Relaxed structures from a DFT study of S on As's site at the Al core of the 90° Shockley partial in AlAs (F-43m)

They can include metastable forms and reference structures, such as a clean host or a free molecule. Learned potentials proposed many of the starting structures, and made any amorphous part.

The defect in the dipole's cell (Al288As287S, net moment 1 μB), relaxed in r2SCAN:
576
Lattice="19.6482 -19.728 0.0167 22.0094 19.728 -0.0284 0 0 16.0645" pbc="T T T"
Al 22.749 -16.026 0.013
As 15.681 -13.563 0.02
Al 18.003 -12.737 0.019
As 10.991 -10.27 0.029
As 17.977 -10.273 0.012
Al 20.298 -9.451 0.008
Al 13.325 -9.431 0.006
As 20.339 -6.989 0.005
Al 15.718 -6.151 0.002
Al 22.658 -6.164 0
Al 29.517 -6.242 0.014
Al 8.611 -6.123 0.021
As 29.555 -3.796 0
As 36.249 -3.76 0.018
As 8.519 -3.66 0.019
Al 3.813 -2.869 0.019
Al 18.213 -2.87 -0.001
Al 1.105 0.412 0.02
Al 7.936 0.394 0.037
As 35.472 2.825 0.021
As 21.196 2.875 -0.009
Al 23.529 3.711 -0.012
Al 37.79 3.698 0.002
Al 16.683 3.76 -0.007
As 30.656 6.111 0.036
As 16.753 6.201 0.003
As 23.638 6.171 -0.004
Al 19.051 7.007 -0.003
Al 25.97 6.985 0.002
Al 32.994 6.964 0.015
As 12.158 9.428 -0.015
As 19.065 9.459 0.004
As 26.002 9.451 0.002
Al 14.459 10.233 0.023
Al 21.367 10.286 -0.003
Al 28.33 10.277 0.014
As 21.322 12.744 -0.004
As 28.301 12.746 0
Al 16.706 13.52 0.006
Al 23.629 13.566 -0.006
As 23.513 16.026 -0.015
Al 18.863 16.843 -0.008
As 3.447 -0.418 0.076
Al 30.648 3.622 0.086
As 14.424 12.675 0.064
Al 31.847 -3.006 0.174
Al 13.979 0.611 0.247
As 32.25 -0.639 0.544
Al 11.654 0.603 1.353
As 12.258 -3.574 1.857
As 34.761 -0.517 1.941
Al 24.376 0.423 1.927
As 10.97 2.928 1.925
As 16.987 -16.848 2.025
Al 19.298 -16.021 2.024
As 19.18 -13.562 2.02
As 26.074 -13.529 1.989
Al 14.479 -12.768 2.03
Al 21.488 -12.741 2.017
As 14.477 -10.282 2.02
As 21.453 -10.283 2.011
As 28.342 -10.272 1.994
Al 16.812 -9.45 2.022
Al 23.76 -9.46 2.006
Al 30.659 -9.514 2.007
Al 9.829 -9.401 2.038
As 30.648 -7.085 2.007
As 16.856 -6.98 2.023
As 23.786 -7.004 2.004
As 9.841 -6.904 2.026
Al 19.194 -6.162 2.015
Al 26.093 -6.19 2.001
Al 12.191 -6.062 1.955
As 5.033 -3.67 2.034
As 19.33 -3.698 2.017
As 26.183 -3.73 1.995
Al 21.671 -2.863 2
Al 28.489 -2.937 2
Al 35.144 -2.919 2.042
Al 14.703 -2.817 1.985
As 28.801 -0.477 1.95
As 22.021 -0.412 1.983
Al 17.546 0.411 2.028
Al 39.329 0.422 1.988
As 4.234 2.866 2.003
As 17.763 2.872 2.001
As 24.696 2.875 1.987
Al 34.214 3.561 2.038
Al 20.069 3.707 2.002
Al 27.068 3.673 1.994
Al 6.49 3.756 1.962
Al 13.237 3.799 1.971
As 27.145 6.146 2.005
As 34.154 6.071 2.014
As 13.3 6.232 2.003
As 20.178 6.166 2.005
Al 8.719 7.021 1.962
Al 15.608 6.996 2.011
Al 22.489 7 2.005
Al 29.492 6.956 2.047
As 15.613 9.438 2.025
As 29.517 9.446 2.023
As 22.522 9.462 2.007
Al 17.908 10.266 2.012
Al 24.84 10.289 2.008
As 17.863 12.718 2.013
As 24.81 12.754 2.005
Al 20.153 13.555 2.005
Al 27.131 13.591 2.01
As 20.035 16.011 1.995
Al 22.321 16.848 1.992
As 22.005 19.304 1.992
Al 32.932 -6.263 2.107
Al 7.358 -2.795 2.065
As 15.271 -0.421 2.062
Al 4.65 0.42 2.06
As 31.776 2.76 2.134
As 32.893 -3.83 2.207
As 7.031 -0.342 2.177
Al 31.072 0.377 2.379
As 11.794 -0.39 3.668
Al 11.2 -2.763 3.928
Al 27.685 0.413 3.903
Al 35.874 0.405 3.909
As 20.451 -16.854 4.035
Al 22.747 -16.025 4.034
As 15.691 -13.562 4.032
As 22.636 -13.57 4.025
Al 18.014 -12.739 4.029
Al 24.931 -12.744 4.015
As 10.991 -10.275 4.04
As 17.986 -10.277 4.024
As 24.89 -10.295 4.014
Al 20.306 -9.457 4.02
Al 27.191 -9.49 4.005
Al 13.316 -9.403 4.018
As 27.187 -7.054 4.009
As 20.344 -6.997 4.017
As 13.336 -6.91 3.996
Al 29.503 -6.332 4.012
Al 22.66 -6.17 4.012
Al 15.696 -6.123 4.027
Al 8.683 -6.01 4.039
As 29.496 -3.916 3.99
As 36.286 -3.758 4.042
As 15.8 -3.655 4.035
As 22.783 -3.71 4.008
As 8.714 -3.491 4.044
Al 3.793 -2.876 4.032
Al 18.184 -2.852 4.02
Al 25.1 -2.882 4
As 3.454 -0.421 4.023
As 25.384 -0.426 3.979
As 38.232 -0.417 3.998
Al 1.131 0.419 4.011
Al 14.091 0.392 4.035
Al 20.916 0.422 4.021
As 28.215 2.836 4.026
As 14.323 2.864 3.963
As 21.205 2.876 4.008
As 35.487 2.854 4.031
As 7.568 3.011 4.001
Al 16.623 3.691 4.003
Al 23.538 3.709 3.997
Al 37.812 3.703 4.006
Al 9.868 3.788 3.953
As 16.724 6.149 4.015
As 9.865 6.231 3.958
As 23.649 6.174 4.007
Al 12.163 7.023 4.005
Al 19.027 6.978 4.012
Al 25.981 6.999 4.009
Al 32.995 6.957 4.022
As 19.053 9.434 4.015
As 12.155 9.456 4.012
As 26.023 9.473 4.012
Al 14.467 10.226 4.037
Al 21.355 10.272 4.014
Al 28.355 10.318 4.022
As 21.314 12.731 4.012
As 28.36 12.807 4.012
Al 16.722 13.521 4.03
Al 23.62 13.558 4.011
As 23.499 16.016 4.002
Al 18.891 16.854 4.006
As 18.574 -0.409 4.077
Al 30.636 3.609 4.129
As 30.653 6.1 4.076
As 14.447 12.66 4.071
Al 31.715 -3.037 4.219
Al 8.052 0.611 4.272
As 31.209 -0.619 4.741
Al 10.372 0.6 5.378
As 28.899 -0.617 5.76
As 34.86 -0.467 5.936
As 10.982 2.934 5.937
As 19.177 -13.563 6.042
As 26.072 -13.526 6.039
Al 14.517 -12.723 6.037
Al 21.487 -12.744 6.035
As 14.493 -10.25 6.023
As 21.45 -10.286 6.032
As 28.344 -10.273 6.013
Al 23.757 -9.465 6.023
Al 30.654 -9.495 6.036
Al 9.829 -9.403 6.046
Al 16.827 -9.44 6.029
As 30.646 -7.06 6.041
As 16.868 -6.978 6.022
As 23.779 -7.011 6.023
As 9.839 -6.906 6.045
Al 19.202 -6.161 6.023
Al 26.088 -6.211 6.018
Al 12.189 -6.063 6.024
As 26.164 -3.761 6.013
As 5.01 -3.701 6.032
As 19.336 -3.703 6.017
As 12.248 -3.574 6.022
Al 28.477 -3.033 5.986
Al 21.674 -2.868 6.016
Al 35.139 -2.931 6.034
Al 7.322 -2.811 6.036
As 22.024 -0.419 6.024
Al 24.339 0.441 5.999
Al 39.368 0.427 5.992
As 4.225 2.873 6.035
As 17.736 2.868 6.02
As 24.678 2.889 6.013
Al 13.269 3.731 5.979
Al 20.056 3.696 6.013
Al 27.035 3.705 6.008
Al 6.489 3.758 6.039
As 13.295 6.181 5.997
As 20.17 6.159 6.02
As 27.134 6.17 6.024
As 34.202 6.162 6.032
Al 8.723 7.014 5.973
Al 15.598 6.98 6.023
Al 22.485 6.99 6.015
As 15.61 9.425 6.042
As 22.517 9.452 6.021
As 29.511 9.463 6.036
Al 17.91 10.246 6.025
Al 24.836 10.276 6.02
As 17.876 12.695 6.026
As 24.801 12.739 6.017
Al 20.161 13.553 6.023
Al 27.12 13.57 6.014
As 20.049 16.012 6.015
Al 22.336 16.853 6.016
As 22.057 19.315 6.011
As 16.983 -16.848 6.05
Al 19.299 -16.023 6.05
Al 32.949 -6.284 6.094
Al 14.662 -2.795 6.063
As 6.753 -0.408 6.106
Al 4.48 0.412 6.07
Al 17.374 0.42 6.07
Al 34.296 3.693 6.052
Al 29.48 6.98 6.057
As 32.915 -3.846 6.163
As 14.986 -0.347 6.184
As 31.96 2.828 6.155
Al 32.626 0.443 6.434
As 10.227 -0.411 7.677
Al 10.841 -2.793 7.938
As 25.55 -0.416 7.94
Al 27.936 0.419 7.881
Al 35.968 0.392 7.916
Al 9.89 3.778 7.943
As 22.642 -13.562 8.049
Al 18.008 -12.733 8.047
Al 24.93 -12.713 8.034
As 17.98 -10.269 8.042
As 24.906 -10.264 8.037
Al 27.212 -9.453 8.019
Al 13.325 -9.428 8.036
Al 20.301 -9.449 8.037
As 13.366 -6.953 8.011
As 20.341 -6.987 8.036
As 27.232 -7.002 8.027
Al 22.661 -6.161 8.029
Al 29.543 -6.215 8.043
Al 15.717 -6.149 8.033
As 29.608 -3.75 8.033
As 36.278 -3.792 8.03
As 15.85 -3.692 8.026
As 22.792 -3.698 8.025
Al 18.21 -2.869 8.03
Al 25.115 -2.863 8.011
As 18.574 -0.426 8.025
As 38.279 -0.433 8.002
Al 20.893 0.425 8.012
As 7.641 2.876 8.037
As 21.193 2.877 8.024
As 28.247 2.86 7.991
As 14.388 3.017 8.023
Al 23.525 3.715 8.02
Al 37.807 3.708 8.033
Al 16.679 3.761 8.032
As 9.862 6.215 7.976
As 16.752 6.201 8.035
As 23.636 6.174 8.029
Al 12.17 6.989 8.004
Al 19.051 7.006 8.031
Al 25.968 6.988 8.034
Al 32.993 6.972 8.039
As 12.159 9.424 8.014
As 19.065 9.457 8.038
As 26.001 9.453 8.034
Al 21.368 10.283 8.032
Al 28.328 10.279 8.044
As 21.325 12.741 8.033
As 28.3 12.747 8.031
Al 16.722 13.49 8.03
Al 23.633 13.564 8.029
As 23.519 16.024 8.026
Al 18.887 16.83 8.022
As 20.463 -16.852 8.067
Al 22.759 -16.019 8.062
As 15.684 -13.556 8.051
As 10.99 -10.264 8.059
Al 8.609 -6.122 8.057
As 8.516 -3.659 8.063
Al 3.819 -2.868 8.054
As 3.458 -0.417 8.12
Al 1.126 0.417 8.078
Al 7.943 0.397 8.065
As 35.484 2.832 8.054
Al 30.646 3.63 8.109
As 30.655 6.116 8.063
Al 14.462 10.223 8.051
As 14.431 12.667 8.091
Al 31.929 -3.019 8.231
Al 13.979 0.617 8.283
As 32.486 -0.611 8.733
Al 11.654 0.588 9.392
As 34.767 -0.612 9.807
As 12.261 -3.575 9.893
As 28.83 -0.473 9.939
As 26.084 -13.536 10.044
Al 21.481 -12.732 10.048
As 21.452 -10.276 10.044
As 28.339 -10.274 10.025
Al 30.657 -9.523 10.034
Al 23.757 -9.449 10.04
As 30.643 -7.093 10.038
As 23.789 -6.994 10.036
Al 19.193 -6.161 10.045
Al 26.098 -6.184 10.03
Al 12.194 -6.063 9.989
As 19.33 -3.698 10.047
As 26.193 -3.723 10.02
Al 21.67 -2.861 10.029
Al 28.502 -2.933 10.028
Al 14.706 -2.82 10.018
As 22.02 -0.41 10.013
Al 24.373 0.428 9.957
Al 39.317 0.428 10.03
As 10.937 2.914 9.957
As 17.764 2.871 10.037
As 24.696 2.878 10.017
Al 20.07 3.708 10.038
Al 27.066 3.677 10.025
Al 6.505 3.759 10.008
Al 13.22 3.792 10.015
As 27.144 6.149 10.037
As 34.151 6.083 10.04
As 13.291 6.224 10.034
As 20.178 6.168 10.04
Al 8.725 7.023 9.976
Al 15.604 6.988 10.043
Al 22.49 7.001 10.039
As 22.524 9.464 10.042
Al 17.906 10.257 10.048
Al 24.842 10.291 10.043
As 24.816 12.758 10.041
Al 20.154 13.547 10.042
Al 27.137 13.596 10.043
As 20.034 16.005 10.036
Al 22.321 16.845 10.029
As 21.99 19.301 10.033
As 16.984 -16.845 10.063
Al 19.293 -16.014 10.062
As 19.175 -13.557 10.055
Al 14.479 -12.763 10.059
As 14.476 -10.278 10.05
Al 9.83 -9.401 10.071
Al 16.812 -9.449 10.052
As 16.856 -6.979 10.053
As 9.843 -6.904 10.06
Al 32.936 -6.31 10.141
As 5.043 -3.66 10.071
Al 35.149 -3.043 10.054
Al 7.367 -2.781 10.113
As 15.265 -0.422 10.098
Al 4.641 0.413 10.105
Al 17.543 0.41 10.065
As 4.262 2.867 10.072
Al 34.201 3.582 10.057
Al 29.49 6.962 10.075
As 15.609 9.43 10.058
As 29.516 9.45 10.053
As 17.862 12.71 10.053
As 7.032 -0.306 10.223
As 31.765 2.783 10.165
As 32.891 -3.878 10.268
Al 31.068 0.407 10.443
As 11.786 -0.39 11.712
Al 27.707 0.406 11.917
Al 24.918 -12.735 12.047
As 24.885 -10.291 12.046
Al 27.188 -9.493 12.036
As 27.182 -7.057 12.04
As 20.341 -6.996 12.048
As 13.339 -6.912 12.029
Al 29.499 -6.341 12.045
Al 22.657 -6.165 12.042
As 29.485 -3.925 12.02
As 22.783 -3.706 12.035
Al 25.101 -2.879 12.025
Al 11.207 -2.768 11.966
As 25.399 -0.424 11.998
As 38.111 -0.426 11.977
Al 1.111 0.414 12.049
Al 35.725 0.407 11.968
As 14.32 2.862 11.998
As 21.21 2.876 12.04
As 35.453 2.856 12.05
S 7.586 3.05 12.042
Al 16.623 3.69 12.036
Al 23.542 3.709 12.031
Al 37.794 3.696 12.034
Al 9.88 3.785 11.978
As 16.721 6.148 12.049
As 9.835 6.215 11.987
As 23.652 6.174 12.041
Al 12.153 7.002 12.036
Al 19.026 6.978 12.047
Al 25.983 6.998 12.044
As 12.141 9.437 12.043
As 26.026 9.473 12.046
Al 21.354 10.27 12.049
As 21.312 12.73 12.05
As 28.363 12.808 12.046
Al 23.619 13.555 12.045
As 23.495 16.013 12.039
Al 18.867 16.848 12.034
As 20.444 -16.856 12.069
Al 22.73 -16.014 12.068
As 15.677 -13.568 12.063
As 22.626 -13.563 12.058
Al 18.001 -12.741 12.061
As 10.992 -10.275 12.072
As 17.979 -10.279 12.056
Al 20.298 -9.455 12.052
Al 13.317 -9.404 12.052
Al 15.699 -6.125 12.06
Al 8.686 -6.015 12.073
As 36.265 -3.765 12.097
As 15.805 -3.658 12.068
As 8.722 -3.491 12.08
Al 3.788 -2.881 12.067
Al 18.188 -2.854 12.053
As 3.434 -0.429 12.057
As 18.578 -0.411 12.109
Al 14.09 0.389 12.073
Al 20.921 0.421 12.054
As 28.215 2.834 12.053
As 30.648 6.113 12.105
Al 32.993 6.958 12.057
As 19.051 9.435 12.053
Al 14.46 10.203 12.073
Al 28.356 10.317 12.055
As 14.44 12.636 12.113
Al 16.712 13.507 12.069
Al 30.625 3.629 12.165
Al 31.7 -3.048 12.263
Al 8.076 0.628 12.298
As 31.177 -0.628 12.733
Al 10.395 0.636 13.42
As 28.886 -0.63 13.789
As 26.079 -13.542 14.047
As 28.337 -10.278 14.045
Al 26.079 -6.216 14.05
As 26.147 -3.766 14.04
As 19.339 -3.704 14.05
Al 28.46 -3.048 14.02
Al 21.678 -2.868 14.048
As 34.782 -0.459 14.012
Al 24.356 0.436 14.029
Al 39.282 0.415 14.003
As 4.242 2.865 14.037
As 17.742 2.866 14.049
As 24.682 2.885 14.046
As 10.963 2.964 13.973
Al 13.274 3.742 14.008
Al 20.061 3.695 14.044
Al 27.04 3.697 14.044
As 13.291 6.187 14.033
Al 8.725 7.014 14.018
Al 22.488 6.99 14.048
As 24.804 12.741 14.05
Al 27.124 13.572 14.049
As 20.029 16.019 14.046
Al 22.318 16.854 14.044
As 21.996 19.313 14.023
As 16.959 -16.854 14.073
Al 19.275 -16.028 14.075
As 19.164 -13.568 14.071
Al 14.511 -12.727 14.074
Al 21.472 -12.743 14.069
As 14.492 -10.254 14.057
As 21.441 -10.286 14.063
Al 23.746 -9.462 14.054
Al 30.65 -9.504 14.07
Al 9.832 -9.407 14.081
Al 16.825 -9.442 14.063
As 30.634 -7.072 14.075
As 16.868 -6.98 14.055
As 23.77 -7.01 14.053
As 9.843 -6.911 14.077
Al 32.936 -6.293 14.129
Al 19.202 -6.162 14.056
Al 12.192 -6.067 14.058
As 5.014 -3.694 14.064
As 12.255 -3.577 14.056
Al 35.098 -2.918 14.087
Al 7.327 -2.805 14.059
Al 14.67 -2.798 14.096
As 6.757 -0.383 14.114
As 22.036 -0.42 14.053
Al 4.468 0.398 14.094
Al 17.381 0.418 14.102
Al 34.274 3.687 14.094
Al 6.493 3.752 14.065
As 20.173 6.158 14.052
As 27.137 6.164 14.058
As 34.197 6.157 14.064
Al 15.599 6.98 14.058
Al 29.481 6.98 14.096
As 15.607 9.424 14.08
As 22.52 9.452 14.054
As 29.513 9.462 14.07
Al 17.905 10.252 14.061
Al 24.839 10.276 14.053
As 17.865 12.703 14.07
Al 20.151 13.558 14.055
As 32.886 -3.863 14.201
As 14.993 -0.351 14.216
As 31.937 2.841 14.175
Al 32.51 0.439 14.46
As 10.221 -0.402 15.695
Al 27.953 0.406 15.932
As 13.368 -6.956 16.045
Al 25.114 -2.866 16.047
Al 10.843 -2.79 15.963
As 25.558 -0.421 15.975
As 38.238 -0.426 16.036
Al 20.902 0.422 16.042
As 7.644 2.873 16.023
As 28.25 2.851 16.028
As 14.394 3.013 16.043
Al 9.889 3.787 16.005
As 9.861 6.222 16.019
Al 12.17 6.994 16.045
As 20.453 -16.857 16.074
As 22.636 -13.569 16.069
Al 24.924 -12.723 16.061
As 24.897 -10.275 16.055
Al 27.202 -9.468 16.056
As 27.21 -7.022 16.059
As 15.853 -3.693 16.061
As 22.79 -3.7 16.059
As 18.582 -0.427 16.056
Al 35.895 0.362 16.05
